ωB97M-V/C-PCM//B3LYP-D4 gives Cd–Se bond scission in Cd(OH)(H$_{2}$O)$_{2}$-SeH, a molecular model of CdSe, via acidic hydrolysis with H$_{3}$O⁺ in water (3 further explicit waters, etchant at 1 mol/L, hydrolysis) (remark: this method missed its lab check; the change with temperature is unreliable; a structure keeps a stray imaginary mode; the metal has fewer neighbors than in many solids, so may react far more easily than its film; the metal may hold too few waters; ωB97M-V's barriers on metals are below measured ones) a log10 of the Eyring rate constant per bond (s⁻¹) at 80 °C and 1 M etchant of 4.9 and a log10 of the Eyring rate constant per bond (s⁻¹) at 160 °C and 1 M etchant of 6.4. r²SCAN-D4/SMD//B3LYP-D4 gives Si-O bond breaking by OH⁻(aq) in SiO$_{2}$ modeled as a Si(OH)F$_{2}$-OSiH$_{3}$ cluster (no further explicit waters, etchant at 1 mol/L, associative path) (remark: this method missed its lab check; the change with temperature is unreliable; with so few waters the barrier may be far off) a log10 of the Eyring rate constant per bond (s⁻¹) at 80 °C and 1 M etchant of 2.3. r²SCAN-D4/SMD//B3LYP-D4 predicts that Ti-O bond breaking by HCl(aq) in TiO$_{2}$ modeled as a Ti(OH)$_{3}$-OTi(OH)$_{3}$ cluster (3 further explicit waters, etchant at 1 mol/L, its parts already together, a path on which the metal first binds the new group) (remark: this method missed its lab check; the metal has fewer neighbors than in many solids, so may react far more easily than its film; the metal may hold too few waters; ωB97M-V's barriers on metals are below measured ones; forms with a further bridge, which can be much lower, were left out) has a log10(k$_{Eyring}$/s⁻¹) per bond at 25 °C with 1 mol/L pre-associated etchant of 3.1. PBE0-D3(BJ)/SMD//B3LYP-D4 gives the aqueous cleavage of the B-O bond of BF2-OSi(OH)3 (a cluster model of borosilicate glass) by F⁻ with NH4⁺ (3 further explicit waters, etchant at 1 mol/L, its parts already together, associative path) (remark: this method missed its lab check; the change with temperature is unreliable) a log10(k$_{Eyring}$/s⁻¹) per bond at 80 °C with 1 mol/L pre-associated etchant of -2.5. LC-ωPBE-D3(BJ)/SMD//B3LYP-D4 predicts that the scission of the Si-N bond of SiF$_{3}$-NHSiH$_{3}$ (a Si3N4 model cluster) by OH⁻ in aqueous solution (6 further explicit waters, etchant at 1 mol/L, associative path) (remark: this method missed its lab check; the change with temperature is unreliable; ωB97M-V's Si-N barriers are far below those from measured etch rates) has a log10 of the Eyring rate constant per bond (s⁻¹) at 80 °C and 1 M etchant of 4.9. ωB97M-V/C-PCM//B3LYP-D4 predicts that the aqueous cleavage of the Si-N bond of Si(OSi(OH)3)(OH)2-NHSiH3 (a cluster model of nitride with silica on it) by HF with HCl (3 further explicit waters, etchant at 1 mol/L, its parts already together, associative path) (remark: this method missed its lab check; the change with temperature is unreliable; ωB97M-V's Si-N barriers are far below those from measured etch rates) has a log10(k$_{Eyring}$/s⁻¹) per bond at 80 °C with 1 mol/L pre-associated etchant of 9.5. PBE0-D3(BJ)/SMD//B3LYP-D4 predicts that the scission of the Si-N bond of Si(NH$_{2}$)$_{3}$-NH$_{2}$ (a Si3N4 model cluster) by OH⁻ in aqueous solution (6 further explicit waters, etchant at 1 mol/L, associative path) (remark: this method missed its lab check; the change with temperature is unreliable; ωB97M-V's Si-N barriers are far below those from measured etch rates) has a log10 of the Eyring rate constant per bond (s⁻¹) at 80 °C and 1 M etchant of 3.8. ωB97M-V/C-PCM//B3LYP-D4 gives Zr–O bond cleavage in Zr(OH)$_{2}$F-OZr(OH)$_{3}$ (a cluster model of ZrO$_{2}$) by HF together with H$_{3}$O⁺ in aqueous solution (3 further explicit waters, etchant at 1 mol/L, its parts already together, a path on which the metal first binds the new group) (remark: this method missed its lab check; the change with temperature is unreliable; the metal has fewer neighbors than in many solids, so may react far more easily than its film; the metal may hold too few waters; ωB97M-V's barriers on metals are below measured ones; forms with a further bridge, which can be much lower, were left out) a log10(k$_{Eyring}$/s⁻¹) per bond at 80 °C with 1 mol/L pre-associated etchant of 5.8.